[hybrid DFT (HSE06)] Nb3Mo3PtAl [R3], neutral Pt vacancy, 32-atom cell, from the pure elements (remark: doubtful: it includes the strain energy of another functional's geometry): defect formation enthalpy ΔHf = 4.67 eV
[hybrid DFT (HSE06)] MgLaSn [P6_3/mmc], neutral magnesium vacancy, relative to the pure elements, supercell of 36 atoms (remark: doubtful: it includes the strain energy of another functional's geometry): defect formation enthalpy ΔHf = 0.90 eV
[r2SCAN+rVV10] MgMnTeO6 [P312], neutral manganese self-interstitial, relative to the pure elements, supercell of 27 atoms (remark: not the ground state): defect formation enthalpy ΔHf = -0.18 eV
[DFT (r2SCAN)] Ba2MgZn3Ga4 [P-4m2], neutral gallium vacancy (site 1 of 3), relative to the pure elements, supercell of 30 atoms: defect formation enthalpy ΔHf = 0.95 eV
[DFT (r2SCAN)] Ca2Ni4ZnP3 [P-4m2], neutral carbon at an interstitial site, relative to the pure elements, supercell of 30 atoms: defect formation enthalpy ΔHf = 2.04 eV
[MACE-MPA-0 (machine-learned potential)] BaPtPdIn2 [P4/nmm], neutral palladium vacancy, relative to the pure elements, supercell of 30 atoms: defect formation enthalpy ΔHf = 0.95 eV
[DFT (PBEsol)] Na2PtTe2 [Cmc2_1], neutral tellurium vacancy (7-fold site), relative to the pure elements, supercell of 30 atoms: defect formation enthalpy ΔHf = 2.41 eV
[DFT (LDA)] ZrNi8Zn3 [P3m1], neutral zirconium antisite on the nickel site (site 2 of 4), relative to the pure elements, supercell of 36 atoms (remark: doubtful: it includes the strain energy of another functional's geometry): defect formation enthalpy ΔHf = -1.07 eV
[MACE-MPA-0 (machine-learned potential)] Cs2TiP2 [Ibam], neutral hydrogen at an interstitial site, relative to the pure elements, supercell of 30 atoms: defect formation enthalpy ΔHf = -0.07 eV
[optB88-vdW] TaMo3 [P4/mmm], neutral molybdenum vacancy (site 3 of 4), 32-atom simulation cell, Mo-rich chemical potentials (remark: doubtful: it includes the strain energy of another functional's geometry): defect formation enthalpy ΔHf = 3.68 eV
[vdW-DF-C09] InSbCl6 [P312], neutral chlorine vacancy, relative to the pure elements, supercell of 24 atoms (remark: doubtful: it includes the strain energy of another functional's geometry): defect formation enthalpy ΔHf = 2.95 eV
[hybrid DFT (HSE06)] TiPtAl [P6_3/mmc], neutral platinum vacancy, relative to the pure elements, supercell of 36 atoms (remark: doubtful: it includes the strain energy of another functional's geometry): defect formation enthalpy ΔHf = 3.50 eV
[DFT (r2SCAN)] Mg14YSc [P4/mmm], neutral Y-on-Sc antisite, 64-atom cell, from the pure elements: defect formation enthalpy ΔHf = -0.26 eV
[r2SCAN+D3(BJ)] Ca2Mg3Zn [R-3m], neutral Zn-on-Mg antisite, 24-atom cell, from the pure elements: defect formation enthalpy ΔHf = -0.14 eV
[rev-vdW-DF2] TiHfTaSe6 [P1], neutral selenium vacancy (next to 2 Hf and 1 Ta), relative to the pure elements, supercell of 36 atoms (remark: doubtful: it includes the strain energy of another functional's geometry): defect formation enthalpy ΔHf = 2.89 eV
[MACE-MPA-0 (machine-learned potential)] GaAlBAs3 [Imm2], neutral aluminum antisite on the gallium site, relative to the pure elements, supercell of 54 atoms: defect formation enthalpy ΔHf = -0.27 eV